Calculated properties

DD-RSH-CAM run on InAl3As4 (P-43m), Nb on In's site, an ordered alloy (remark: a charge may not be stable) finished: most positive stable charge = 2 e, lowest stable charge state q = -1 e
binary-encounter-Bethe (BEB) theory on G0W0 levels//ωB97X-D3(BJ) run on gaseous NiCl2(AsH3), name: (arsine)dichloronickel (remark: not checked against measurements) finished: total electron-impact ionization cross section at 10 eV = 0.00371 Å², total electron-impact ionization cross section at 12 eV = 0.460 Å², total electron-impact ionization cross section at 15 eV = 2.31 Å², total electron-impact ionization cross section at 20 eV = 5.48 Å², total electron-impact ionization cross section at 30 eV = 9.79 Å², total electron-impact ionization cross section at 50 eV = 13.4 Å²
DFT (LDA) run on monolayer CuBiP₂Se₆ in the CuInP₂S₆ structure, P up, relaxed from a polar starting geometry (remark: not checked against measurements; another form is lower than the polar one) finished: VBM relative to the vacuum level above = -5.623 eV, conduction band edge E_c relative to the vacuum level on the upper side = -4.366 eV
hybrid DFT (HSE06) run on m-hafnia, F_O–La_Hf pair, charge -1, spin 1/2, on the O site with 3 Hf at a mean 2.08 Å, about C1 symmetry, nucleus: La with 6 O at 2.22 to 2.43 Å and 1 F at 2.34 Å, part of the defect, 4.23 Å from the atom with the most spin (remark: hardly checked against measurements for such a metal; this charge is never the stable one; the isotropic part lacks core polarization) finished: smallest-magnitude principal value of the ¹³⁹La hyperfine tensor = -0.10 MHz, principal ¹³⁹La hyperfine coupling of second-largest magnitude = -0.49 MHz, ¹³⁹La A-tensor principal component (largest in magnitude) = -0.58 MHz